## Sr3SbAs (#14)
r2SCAN+rVV10 results
nearest neighbours (Sr–As): 3.04 Å
nearest neighbours (Sr–Sb): 3.33 Å